With transition-state theory on rev-vdW-DF2//r2SCAN+rVV10, we obtain for MoO2Br2 adsorbed on clean W(110) (1.13 nm² cell) (remark: this method missed its lab check on desorption; a lower, reacted state exists) a Arrhenius activation energy of molecular desorption (250 °C) of 4.93 eV, a log10 of the rate constant of molecular desorption in s⁻¹ (150 °C) of -40.3, a log10 of the rate constant of molecular desorption in s⁻¹ (250 °C) of -29.1, a log10 of the rate constant of molecular desorption in s⁻¹ (350 °C) of -21.5 and a log10 of the rate constant of molecular desorption in s⁻¹ (450 °C) of -16.0. Calculations on bis(cyclopentadienyl)nickel adsorbed on a full inhibitor layer of (dimethylamino)trimethylsilane (bound by SiMe3(NMe2) + H* → SiC3H9* + C2H7N; 2.8 per nm²) on a-SiO2 slab with 4.1 surface OH per nm² (1.45 nm² cell) with transition-state theory on rev-vdW-DF2//r2SCAN+rVV10 (remark: not checked against measurements; one patch of a glass that a learned potential made; the slab has a lower form; with estimated vibrations) yield a Arrhenius activation energy of molecular desorption (250 °C) of 0.37 eV, a log10 of the rate constant of molecular desorption in s⁻¹ (150 °C) of 11.8 and a log10 of the rate constant of molecular desorption in s⁻¹ (250 °C) of 12.7. With transition-state theory on r2SCAN+rVV10, we obtain for RuO4 adsorbed on a full inhibitor layer of octylphosphonic acid (bound by OctPO3H2 → PC8H18O3* + ½ H2; 5.0 per nm²), less one molecule per cell, on clean TiN (100) facet (1.78 nm² cell) (remark: not checked against measurements; its electronic state is in doubt; with estimated vibrations) a Arrhenius activation energy of molecular desorption (250 °C) of 5.19 eV, a log10 of the prefactor of molecular desorption in s⁻¹ (250 °C) of 17.8, a log10 of the rate constant of molecular desorption in s⁻¹ (150 °C) of -44.0, a log10 of the rate constant of molecular desorption in s⁻¹ (250 °C) of -32.2 and a log10 of the rate constant of molecular desorption in s⁻¹ (350 °C) of -24.2. With transition-state theory on rev-vdW-DF2//r2SCAN+rVV10, we obtain for bis(ethylcyclopentadienyl)ruthenium adsorbed on a full inhibitor layer of acetone (bound by acetone → C3H5O* + ½ H2; 4.4 per nm²) on clean Ru(0001) (1.57 nm² cell) (remark: not checked against measurements; with estimated vibrations) a Arrhenius activation energy of molecular desorption (250 °C) of 0.58 eV, a log10 of the rate constant of molecular desorption in s⁻¹ (150 °C) of 11.3 and a log10 of the rate constant of molecular desorption in s⁻¹ (250 °C) of 12.7. With transition-state theory on HSE06-D3(BJ)//r2SCAN+rVV10, we obtain for H2O adsorbed on a full inhibitor layer of 2,2,6,6-tetramethyl-3,5-heptanedione (enol) (bound by Hthd + OH* → C11H19O2* + H2O; 1.7 per nm²) on a-HfO2 slab with 6.7 surface OH per nm² (1.19 nm² cell) (remark: r2SCAN+rVV10 missed its lab check on layers' densities and losses; one patch of a glass that a learned potential made) a Arrhenius activation energy of molecular desorption (250 °C) of 0.92 eV, a log10 of the rate constant of molecular desorption in s⁻¹ (150 °C) of 5.9, a log10 of the rate constant of molecular desorption in s⁻¹ (250 °C) of 8.0, a log10 of the rate constant of molecular desorption in s⁻¹ (350 °C) of 9.4 and a log10 of the rate constant of molecular desorption in s⁻¹ (450 °C) of 10.4. With transition-state theory on rev-vdW-DF2//r2SCAN+rVV10, we obtain for MoCl5 adsorbed on a full inhibitor layer of phenylphosphonic acid (bound by PhPO3H2 + OH* → PC6H6O3* + H2O; 3.6 per nm²), less one molecule per cell, on a-Al2O3 slab with 7.2 surface OH per nm² (1.11 nm² cell) (remark: not checked against measurements; one patch of a glass that a learned potential made; the reference layer relaxed to a lower form; the slab has a lower form; with estimated vibrations) a Arrhenius activation energy of molecular desorption (400 °C) of 0.85 eV, a log10 of the rate constant of molecular desorption in s⁻¹ (250 °C) of 11.0 and a log10 of the rate constant of molecular desorption in s⁻¹ (400 °C) of 12.9. Calculations on MoF6 adsorbed on a full inhibitor layer of butylphosphonic acid (bound by BuPO3H2 → PC4H10O3* + ½ H2; 5.9 per nm²), less one molecule per cell, on clean Mo(110) (1.54 nm² cell) with transition-state theory on r2SCAN+rVV10 (remark: not checked against measurements; each molecule is taken to wait as the bound ion; the adsorbed precursor is ionized, so this holds only at about one per cell; the reference layer relaxed to a lower form; with estimated vibrations) yield a Arrhenius activation energy of molecular desorption (400 °C) of 2.00 eV, a log10 of the prefactor of molecular desorption in s⁻¹ (400 °C) of 15.3, a log10 of the rate constant of molecular desorption in s⁻¹ (250 °C) of -4.0, a log10 of the rate constant of molecular desorption in s⁻¹ (400 °C) of 0.3 and a log10 of the rate constant of molecular desorption in s⁻¹ (550 °C) of 3.1.